Computed values

formula, case, method, remark, result
CH3CH2OH* → CH2CH2OH* + H* on Rh(111) precovered with 9.9 CO/nm², surface cell area 1.01 nm², RPBE//rev-vdW-DF2, "the reactant is unbound in this method, so this means little", activation energy from the adsorbed reactant 1.69 eV
the reaction H2* → 2 H* on Mo(110) precovered with 10.7 H per nm², 1.12 nm² cell, optB88-vdW//rev-vdW-DF2, the same calculation in rev-vdW-DF2 missed its lab check on clean surfaces' barriers; it may split as it lands, activation energy from the adsorbed reactant 0.01 eV
CHCHC* → CHC* + CH* on Ru(10-11), -, r²SCAN+rVV10//rev-vdW-DF2, the same calculation in rev-vdW-DF2 missed its lab check, activation energy from the adsorbed reactant 0.58 eV
the reaction CH3CH2CH* → CH3CH2C* + H* on N/Ti-terminated TiN(100), -, RPBE//rev-vdW-DF2, -, activation energy from the adsorbed reactant 1.04 eV
SiCH3* → CH3* + Si* step on the Ni-terminated δ-Ni2Si(100) slab (axes b < a < c), -, optB88-vdW//rev-vdW-DF2, the same calculation in rev-vdW-DF2 missed its lab check; the surface itself rearranges, activation energy from the adsorbed reactant 0.92 eV
CH3CH(a) → CH3(a) + CH(a) on the Si-terminated (111) surface of TiSi2 with the C54 structure, -, rev-vdW-DF2, this method missed its lab check, activation energy from the adsorbed reactant 1.73 eV
H2O_ads → OH_ads + H_ads on silicon-terminated tetragonal MoSi2(112), -, RPBE//rev-vdW-DF2, -, activation energy from the adsorbed reactant 0.49 eV; ETS relative to the gas-phase reactant 0.36 eV
reaction AlH2(acac)* → AlH2* + acac* on Al-terminated θ-CuAl2(001), acac: acetylacetonate, optB88-vdW//rev-vdW-DF2, the same calculation in rev-vdW-DF2 missed its lab check; the surface itself rearranges; DFT didn't follow the whole path, activation energy from the adsorbed reactant 1.09 eV
the reaction Ni(cyclo[CCHCHCHCH])* → Ni* + cyclo[CCHCHCHCH]* on Ni/Si-terminated NiSi(111), -, r²SCAN+rVV10//rev-vdW-DF2, the same calculation in rev-vdW-DF2 missed its lab check; the saddle is mainly another motion than the bond's breaking, activation energy from the adsorbed reactant 1.13 eV
surface dissociation step AlCl4* + * → AlCl3* + Cl* on Al/Ir-terminated IrAl(110), -, RPBE//rev-vdW-DF2, an earlier saddle may be higher, activation energy from the adsorbed reactant 0.48 eV
the reaction SiI2N(C(CH3)(NCH3))(CH3)* → SiIN(C(CH3)(NCH3))(CH3)* + I* on Ru/Si-terminated CsCl-type RuSi(110), -, r²SCAN+rVV10//rev-vdW-DF2, the same calculation in rev-vdW-DF2 missed its lab check; the saddle has no imaginary mode on a rigid slab, activation energy from the adsorbed reactant 0.30 eV
dissociation of adsorbed CH3N into adsorbed CH3 and an adsorbed N atom on Al-terminated γ-TiAl(110), -, optB88-vdW//rev-vdW-DF2, the same calculation in rev-vdW-DF2 missed its lab check, activation energy from the adsorbed reactant 1.04 eV
the reaction CHCHCCHCH* → CHCHCCHC* + H* on Ni(111), -, r²SCAN+rVV10//rev-vdW-DF2, the same calculation in rev-vdW-DF2 missed its lab check, activation energy from the adsorbed reactant 0.75 eV
N2* → 2 N* on Cu(111), -, optB88-vdW//rev-vdW-DF2, the same calculation in rev-vdW-DF2 missed its lab check, activation energy from the adsorbed reactant 3.90 eV; ETS relative to the gas-phase reactant 3.80 eV